Simulation summary

Compound & System & Method & Remark & Electron-impact ionization rate coefficient (Maxwellian electrons, kT = 2 eV) [m³/s] & Electron-impact ionization rate coefficient (Maxwellian electrons, kT = 3 eV) [m³/s] & Electron-impact ionization rate coefficient (Maxwellian electrons, kT = 5 eV) [m³/s] & Electron-impact ionization rate coefficient (Maxwellian electrons, kT = 10 eV) [m³/s] \\
\hline
gaseous AlS & name: aluminium monosulfide & binary-encounter-Bethe (BEB) theory on Hartree-Fock orbitals with an ωB97M-V threshold & not checked against measurements & 6.8e-16 & 4.3e-15 & 2.1e-14 & 8.3e-14 \\
gaseous TaF3 & name: tantalum trifluoride & binary-encounter-Bethe (BEB) theory on Hartree-Fock orbitals with an ωB97M-V threshold & not checked against measurements; Hartree-Fock's electronic state may differ from DFT's & 3.6e-16 & 2e-15 & 9.5e-15 & 4.3e-14 \\